Calculated properties

Task: estimate the LAK on r2SCAN geometries result for a Zn atom (bonded to 4 O and 1 H; to 4 O without the defect; 1.78 Å from the defect) at interstitial H (charge -1; as H on metal; nearest metals Zn at 1.8 Å, Zn at 1.8 Å, Zn at 2.6 Å, Zn at 2.8 Å and Zn at 2.8 Å) in non-crystalline Ga-Zn oxide of metal composition Ga:Zn = 1:5 (remark: such values missed their lab check; a learned potential made the glass; usually not the lowest form at this charge).
Answer: nuclear quadrupole coupling constant C_Q of ⁶⁷Zn 18.4 MHz

Q: What does HISS give for substitutional O on the N site adjacent to substitutional Al on the Si site in beta-Si3N4 (P63/m) (on the N site with 3 Si neighbours at a mean 1.73 Å, net spin 1 μB at charge -1 and 0 μB at charge -2) (remark: one charge is never the lowest (negative U); the pair isn't bound at some charges; such values missed their lab check)?
A: The structural relaxation energy of the q = -1 state from the atomic positions of the q = -2 state is 1.36 eV, the S (q = -1, from the q = -2 geometry) is 27, the energy of the effective phonon mode at charge -1, 1D configuration coordinate for the -1/-2 transition is 45 meV, the structural relaxation energy of the q = -2 state from the atomic positions of the q = -1 state is 1.41 eV, the S (q = -2, from the q = -1 geometry) is 27 and the energy of the effective phonon mode at charge -2, 1D configuration coordinate for the -1/-2 transition is 48 meV.

Task: estimate the rev-vdW-DF2 result for an ordered monolayer of the phosphonic acid C7H9O3P (R-PO(OH)2 → RPO3H* + H*, R = benzyl, H* on a surface anion) on bare (0001)-oriented α-Al2O3 substrate (5.11 molecules per nm², 2 per cell) (remark: this kind of calculation missed its lab check; protons moved, so the layer isn't quite the equation's product; the molecules pull a cation off the surface, and may etch it).
Answer: d_SAM (top uncoated-surface atom to top adsorbate atom, excl. H) 7.9 angstrom

Q: What does RPBE//rev-vdW-DF2 give for the bond-breaking step RhH(PF3)4* → Rh(PF3)4* + H* on oxygen-precovered rhodium (111), 7.6 O nm⁻² (1.57 nm² cell) (remark: the layer has a lower arrangement that the search missed; the search may have missed a lower arrangement of the layer)?
A: The E_TS − E(gas-phase reactant) is 1.98 eV.

Q: What does CCSD(T)//ωB97X-D3(BJ) give for the metathesis reaction Ta(CH3)3Cl2 + GeH4 → TaH(CH3)2Cl2 + GeH3CH3 in the gas phase (remark: not checked against measurements; its basis overbinds saddles with such heavy atoms, so the barrier is probably too low)?
A: The enthalpic barrier at 298 K from infinitely separated reactants along the singlet reaction path is 133.6 kJ/mol.

Q: What does ωB97M-V//ωB97X-D3(BJ) give for the gas-phase abstraction Nb((CH3)3CN)(N(CH3)2)3 + CH3 → Nb((CH3)3CN)(CH3NCH2)(N(CH3)2)2 + CH4 (remark: this method missed its lab check on transition metals' reaction enthalpies)?
A: The ΔH_r(T = 298 K) is -69.3 kJ/mol, the ΔG_rxn (100 °C, 1 bar) is -75.1 kJ/mol, the ΔG_rxn (200 °C, 1 bar) is -76.2 kJ/mol, the ΔG_rxn (300 °C, 1 bar) is -77.2 kJ/mol and the ΔG_rxn (400 °C, 1 bar) is -78.1 kJ/mol.

Q: What does DD-PBE0 on HSE06 geometries give for substitutional N on the O site adjacent to substitutional F on the O site in baddeleyite (ZrO2) (charge -1, spin 1/2, on the O site with 4 Zr at a mean 2.21 Å and the O site with 3 Zr at a mean 2.09 Å, about C1 symmetry, nucleus: O with 4 Zr at 2.14 to 2.30 Å, 2.14 Å from the atom with the most spin)?
A: The Fermi contact hyperfine coupling a_iso of ¹⁷O is 0.45 MHz, the A_dip(¹⁷O) (A∥ = A_iso + 2A_dip) is -6.36 MHz, the electric quadrupole interaction constant eQV_zz/h of O-17 is 0.31 MHz and the integrated spin magnetization in the atom's Voronoi volume is 0.075 electrons.

Task: estimate the r2SCAN+rVV10 result for one H2O molecule in GeS2 glass (at one cell's bottleneck, centred 1.6 Å from the nearest atom of the undisturbed glass, closest contact H to S 2.27 Å) (remark: not checked against measurements; a learned potential made the glass; a lower path may be missing).
Answer: permeation activation energy E_P (maximum along the most favorable pathway through the glass, measured from the free gas) 0.02 eV, bottleneck energy of the easiest diffusion path through the glass, relative to the most stable site 0.88 eV and ΔZPE (permeation barrier) 0.06 eV